With r²SCAN, we obtain for a (001) surface slab of Sn$_{6}$Pd$_{4}$La (≈10-Å-thick layer with the outermost Sn substituted by In, indices in the ordered crystal's lattice basis) an electron work function of 4.4 eV.

With GGA-PBEsol, we obtain for Br substituting for Se in MgZnSeTe (space group R3m) (1 in 16) (remark: doubtful) a substitutional energy of 1.2 eV.

Calculations on AgNCO (space group #148) with AM05 yield a calculated maximum gap around the Fermi energy of 2.909 eV and a calculated occupied-unoccupied gap of 2.909 eV.

Calculations on InTlK$_{4}$Cl$_{6}$ (space group #12) with GGA-PBEsol (remark: doubtful) yield a hole eff. mass (directional harmonic avg.) of 1.023 mₑ.

With r²SCAN, we obtain for the (10-10) surface of CsMnBr$_{3}$ (caesium manganese bromide) (space group #194) (film 13.1 angstroms in thickness) (remark: not the ground state) an E$_{vac}$ − E$_{CBM}$ of 2.7 eV.

Calculations on AuPdZr$_{4}$ (space group #123) with r²SCAN yield a near-Fermi-level density of states (DOS, window half-width ≈ 0.4 eV) of 0.593 states/eV per atom, a G$_{H}$ of 48.69 GPa, a Hill Young's modulus E$_{H}$ of 129.7 GPa, a C$_{11}$ of 206.3 GPa, a C$_{12}$ of 75.55 GPa and a C$_{13}$ of 112.5 GPa.

With GGA-PBEsol, we obtain for the (110) surface of Sc8RuCu2 (space group C2/m) (4.5 Å film) a near-Fermi-level density of states (DOS, window half-width ≈ 0.2 eV) of 1.371 states/eV per atom.

Calculations on Sn$_{3}$Pb$_{3}$Cd$_{2}$S$_{8}$ (space group #25) with r²SCAN yield a crystal density of 6.207 g/cm^3, a ⟨d$_{NN}$⟩ of 2.815 angstrom, an a-axis lattice constant of 4.086 angstrom, a b-axis length of 11.61 angstrom, a c lattice constant of 8.226 angstrom and a mean bond length at the Pb site for 6-fold coordination of 2.960 angstrom.

With HSE, we obtain for Ni$_{5}$Fe(010) (space group #65) (film 10.4 angstroms in thickness) (remark: doubtful: the run may have ended in a false, metastable or unconverged electronic or spin state) a near-Fermi-level density of states (DOS, window half-width ≈ 0.2 eV) of 0.329 states/eV per atom, a spin polarization ratio near the Fermi energy of -16.37 % and a highest spin moment of any atom of 3.406 Bohr magnetons.

With HSE, we obtain for La$_{Y}$ in CuPt$_{3}$Y$_{2}$ (space group #194) (1 in every 12 substituted) a near-Fermi-level density of states (DOS, window half-width ≈ 0.4 eV) of 0.319 states/eV per atom.

With LDA, we obtain for Pt$_{5}$Fe(10-10) (space group #189) (film 12.4 angstroms in thickness) a net magnetic moment μ of 0.8 μB per atom.

With r²SCAN, we obtain for W$_{Cd}$ in CdP$_{2}$ (cadmium diphosphide) (space group #33) (1 in every 8 substituted) a substitutional energy of 2.8 eV.

Calculations on a neutral Zn vacancy (site 2 of 3) in Ba2AgZn4Ge3 (space group P-4m2) (40-atom cell, from the pure elements) with GGA-PBEsol yield an energy of formation of 1.0 eV.

With r²SCAN, we obtain for O$_{C}$ (4-fold site) in Al$_{2}$Zr$_{2}$Si$_{2}$C$_{5}$ (space group #166) (1 in every 15 substituted) a substitutional energy of -2.6 eV.

Calculations on Ga$_{Nb}$ in L10 IrNb (1 in every 16 substituted) with MACE-MPA-0 (machine-learned potential) yield a substitutional energy of 0.1 eV.

Calculations on V$_{Cd}^{0}$ (next to 1 Se and 3 Te) in ordered Cd$_{0.75}$Zn$_{0.25}$Se$_{0.25}$Te$_{0.75}$ (space group #6) (32-atom host supercell, chemical potentials taken from the elemental phases) with HSE (remark: doubtful: it includes the strain energy of another functional's geometry) yield an energy of formation of 3.3 eV.

Calculations on Ga$_{2}$Cu$_{5}$In (space group #139) with HSE (remark: doubtful: it includes the strain energy of another functional's geometry) yield a formation energy per atom of 0.0 eV/atom.

With r²SCAN, we obtain for WZ aluminium arsenide a strong-absorption edge at α = 10 × 10⁴ cm⁻¹ of 3.341 eV, a reflectivity at 589 nm of 27.51 %, a RI at 589 nm of 3.206, an optical constant k at λ = 589 nm of 0.000, a RI at 193 nm of 1.490 and an optical constant k at λ = 193 nm of 2.888. In experiments on AlAs (sphalerite, F-43m), the refractive index is 3.2 (at 540 nm).

With r2SCAN+SOC, we obtain for Mo$_{Hf}$ in Nb$_{2}$HfP (space group #63) (1 in every 6 substituted) a near-Fermi-level density of states (DOS, window half-width ≈ 0.4 eV) of 0.442 states/eV per atom.

Calculations on IrTa (space group #141) with GGA-PBEsol yield a near-Fermi-level density of states (DOS, window half-width ≈ 0.4 eV) of 0.596 states/eV per atom.

Calculations on Pb$_{V}$ in ilmenite-type VCuO$_{3}$ (space group #148) (1 in every 8 substituted) with r²SCAN yield a total magnetic moment per cell of 1 Bohr magnetons and a highest spin moment of any atom of 0.312 Bohr magnetons.

With GGA-PBEsol, we obtain for CuNa$_{2}$CsS$_{2}$ (space group #139) a lowest optical phonon frequency at Γ (imaginary shown as negative) of 27.86 cm^-1, a mean clamped-ion dielectric constant of 3.854, an isotropically averaged refractive index n(λ → ∞) of 1.963 and an optical birefringence (extraordinary minus ordinary) of 0.163.

With r²SCAN, we obtain for Al$_{4}$In$_{2}$PAs$_{5}$ (space group #8) an a-axis lattice constant of 13.56 angstrom, a b-axis length of 4.080 angstrom and a c lattice constant of 11.57 angstrom.

Calculations on ordered Mg$_{0.2}$Cd$_{0.8}$Se(100) (space group #82) (film 4.8 angstroms in thickness) with PET-OMat-S (machine-learned potential) yield a surface energy of 0.4 J/m2.